Computed values

## zincblende gallium(III) antimonide
DFT-PBEsol results
ρ_calc: 5.563 g/cc
⟨d_NN⟩: 2.648 Å
lattice parameter a: 6.115 Å
average distance from the Sb site to its 4 nearest neighbors: 2.648 Å
lab value: density 5.619 g/cm³ (single crystal, 293 K), a = 6.1 Å (300 K)

## alpha-cristobalite germanium(IV) oxide (P41212, No. 92), -2.4% biaxial strain in the (001) plane
DFT-PBE results
lattice parameter a: 4.956 Å
lattice parameter c: 7.406 Å
ρ_calc: 3.820 g/cc
⟨d_NN⟩: 1.781 Å
shortest Ge–neighbor distance in the first coordination shell: 1.781 Å
largest Ge–ligand distance in the first coordination shell: 1.783 Å
lab value: unstrained GeO2 (phase not stated): density 4.28 g/cm³; unstrained GeO2 (α-cristobalite type, P41212): a = 4.99, c = 7.06 Å

## Ba2SnO4 (dibarium stannate) (Pnma, No. 62)
SevenNet-0 (machine-learned potential) results
remark: without LO-TO splitting
highest optical phonon frequency at Γ: 666 cm-1

## MgHgCrF6 (P42nm, No. 102)
DFT-r2SCAN results
magnetic moment: 0.4 μB per atom

## In2GaPSb2 (I-4m2, No. 119)
DFT-r2SCAN results
cell volume per atom: 30 Å³/atom

## ScInN2 (P-6m2, No. 187), +2.4% uniaxial strain along [0001]
DFT-PBEsol results
lattice parameter a: 3.700 Å
lattice parameter c: 4.758 Å
ρ_calc: 5.528 g/cc
⟨d_NN⟩: 2.136 Å
shortest In–neighbor distance in the first coordination shell: 2.136 Å
largest In–ligand distance in the first coordination shell: 2.379 Å

## Pb2SnTiO6 (Fm-3m)
DFT-PBE results
theoretical energy gap: 2.6 eV

## zhangpeishanite (BaFCl), at 3 GPa
r2SCAN+D4 results
m_h* (harmonic average over directions): 1.418 m_e

## TiMo2SiC4 (P3m1, No. 156), P3m1 order with 40% unlike pairs
SevenNet-l3i5 (machine-learned potential) results
relative energy vs. the P3m1 ordering with 20% heteroatomic pairs: 7.484 meV per atom

## In3GaSe3S, nanosheet, +1.2% biaxial strain in its plane
DFT-r2SCAN results
remark: doubtful
VBM depth below vacuum: 6.2 eV

## Rb2Li3FeO4 (Ibam)
PBE+U results
formation energy per atom: -1.9 eV atom⁻¹

## Ge7Si (P3m1, No. 156)
GFN1-xTB (tight binding) results
cell volume per atom: 24 Å³/atom

## FePI (Pmn21, No. 31), +2% uniaxial strain along [010], other dimensions held
MACE-MPA-0 (machine-learned potential) results
remark: doubtful: it relaxed to a cell whose proportions differ from the given one's by over 8%; without LO-TO splitting
highest optical phonon frequency at Γ: 252 cm-1

## CrTiCN (P4/mmm), -1% uniaxial strain along [100]
DFT-PBEsol results
remark: not the ground state
magnetic moment: 0.5 μB per atom

## Cr2MnP3 (P-3m1, No. 164)
DFT-PBEsol results
remark: doubtful
DOS within ~0.4 eV of E_F: 0.676 states/eV per atom

## Sc3GaO6 (R3), at 20 GPa
DFT (LDA) results
CBM effective mass: 0.96 m_e

## B4 magnesium selenide
DFT-PBEsol results
cell volume per atom: 26 Å³/atom

## 2H-elemental silicon, +1.5% biaxial strain in the (0001) plane
optB86b-vdW results
lowest zone-center optical phonon frequency (negative if imaginary): 98.50 cm-1

## Cd4Te3Se (P-43m, No. 215)
PET-OMat-S+D3(BJ) (machine-learned potential) results
Voigt–Reuss–Hill shear modulus: 11.97 GPa
E_Hill: 32.83 GPa
C11: 51.75 GPa
C12: 38.25 GPa
C44: 17.55 GPa
Voigt-Reuss-Hill Poisson ratio ν_VRH: 0.372

## LaRu3SiSb (P-6m2, No. 187), -0.8% uniaxial strain along [1-100]
PET-OMAD-S (machine-learned potential) results
E(ε) − E(0): 0.474 meV per atom
tension-positive uniaxial stress: -1.185 GPa

## Cd4MnSe5 (R3m, No. 160), at 4 GPa
DFT-PBEsol results
cell volume per atom: 26 Å³/atom

## La2Se2HI (Pmm2, No. 25), +1% biaxial strain in the (100) plane
DFT (LDA) results
remark: doubtful: the gap is so narrow that the bands may be crossed or inverted
theoretical smallest direct gap: 0.457 eV

## SnMgO2, nanosheet, +2% biaxial strain in its plane
DFT-PBE results
VBM depth below vacuum: 5.0 eV

## B2 RhAl (Pm-3m)
DFT-r2SCAN results
bulk modulus: 217 GPa